DFT results

Task: estimate the r2SCAN+D4 result for a neutral Ga vacancy (next to 2 N) in Ga4NPAs2 in Amm2 (32-atom cell, from the pure elements).
Answer: formation energy 2.30 eV

Q: What does SOGGA give for neutral N at an interstitial site (N_i) in As2AuBaPt in No. 129 (30-atom cell, from the pure elements) (remark: doubtful: it includes the strain energy of another functional's geometry)?
A: The formation energy is 1.72 eV.

Q: What does HSE06 hybrid DFT give for a neutral La interstitial in La6GeBi2Te3 in C2/m (36-atom cell, from the pure elements) (remark: doubtful: it includes the strain energy of another functional's geometry)?
A: The formation energy is 3.18 eV.

Q: What does DFT-LDA give for a neutral Mg-site vacancy (VMg) (next to 10 Mg and 2 Y) in Mg14SnY in No. 187 (32-atom cell, from the pure elements) (remark: doubtful: it includes the strain energy of another functional's geometry)?
A: The formation energy is 1.38 eV.

Q: What does r2SCAN meta-GGA give for a neutral In-site vacancy (VIn) in BiIn2Sb in No. 122 (32-atom cell, from the pure elements) (remark: doubtful)?
A: The formation energy is 2.11 eV.

Task: estimate the HSE06 hybrid DFT result for neutral Mo on the Se site (MoSe) (site 4 of 4) in MoNb2Se8Ta in No. 25 (24-atom cell, from the pure elements) (remark: doubtful: it includes the strain energy of another functional's geometry).
Answer: formation energy 4.13 eV

Q: What does DFT (PBEsol) give for neutral Sr on the Ca site (SrCa) in AlCa2Sr in No. 123 (32-atom cell, from the pure elements)?
A: The formation energy is 0.07 eV.

Q: What does DFT-LDA give for a neutral Te interstitial in BeZnTe2 in P3m1 (36-atom cell, from the pure elements) (remark: doubtful: it includes the strain energy of another functional's geometry)?
A: The formation energy is 2.10 eV.